Simulation summary

Task: estimate the r²SCAN result for CdBaS2 in Pnma.
Answer: bulk modulus 32 GPa

Q: What does r²SCAN+rVV10 give for Zn2Ni6Sc3 in Im-3m?
A: The bulk modulus is 129 GPa.

Q: What does r²SCAN give for cubic antiperovskite Ca3GeO in Pm-3m?
A: The bulk modulus is 64 GPa.

Q: What does r²SCAN give for ordered Hf0.25Ti0.75C in R-3m?
A: The bulk modulus is 255 GPa.

Q: What does r²SCAN give for Ag2In2TeSe3 in C2?
A: The bulk modulus is 48 GPa.

Task: estimate the r²SCAN result for Nb7Zr8ScC16 in P-1.
Answer: bulk modulus 263 GPa

Q: What does r²SCAN give for Au7LaBa4F32 in P1?
A: The bulk modulus is 25 GPa.

Q: What does r²SCAN give for RuMn4Si3 in P-31m?
A: The bulk modulus is 153 GPa.